DFT results

* ZrTiSi₄ (space group F222), Hf dopant on a Zr site, 16.7% Hf: PBE density of states within about 0.4 eV of the Fermi level 0.359 states/eV per atom
* stage-1 LiC₆, neutral N interstitial, 42-atom cell: PBEsol (remark: doubtful) density of states within about 0.4 eV of the Fermi level 0.175 states/eV per atom
* MnFe₅Se₆ (space group P3̄m1), In dopant on a Fe site (site 2 of 3), 20% In: LDA density of states within about 0.4 eV of the Fermi level 0.921 states/eV per atom, spin polarisation near the Fermi level -10.49 %, largest spin moment on one atom 2.780 μB
* Re₃MoO₁₂ (space group P4/mmm): WC density of states within about 0.4 eV of the Fermi level 0.200 states/eV per atom
* TaTi₄C₅ (space group R3̄m), N dopant on a C site (site 2 of 3), 20% N: LDA density of states within about 0.4 eV of the Fermi level 0.284 states/eV per atom
* RuTaO₄ (space group Cmmm): PBEsol density of states within about 0.4 eV of the Fermi level 0.615 states/eV per atom
* CdSn₃O₄, Al dopant on a Sn site (site 1 of 2) in a sheet, 16.7% Al: revPBE (remark: doubtful: the average over energy may be far from the value at the Fermi level itself, and can even change the other way) density of states within about 0.4 eV of the Fermi level 0.175 states/eV per atom
* VW (space group Pm-3m): r2SCAN density of states within about 0.4 eV of the Fermi level 0.774 states/eV per atom, Drude plasma energy (mean over directions) 7.791 eV, resistivity times mean free path, ρλ (mean over directions) 5.666 10⁻¹⁶ Ω m²
* LaCuGa₃ (space group I4mm), neutral Ga-on-Cu antisite defect, 25-atom cell: PBEsol density of states within about 0.4 eV of the Fermi level 0.295 states/eV per atom
* AgSe (space group F4̄3m): RPBE density of states within about 0.4 eV of the Fermi level 0.866 states/eV per atom
* TaNb (space group Pm3̄m): PBEsol density of states within about 0.4 eV of the Fermi level 1.323 states/eV per atom, shear modulus (Hill average) 50.28 GPa, Young's modulus (Hill average) 138.9 GPa, energy of mixing from Nb and Ta in the Im-3m structure 0.312 meV/atom
* NaAlSi (space group P4/nmm), Mg dopant on a Na site, 6.25% Mg: PBEsol density of states within about 0.4 eV of the Fermi level 0.178 states/eV per atom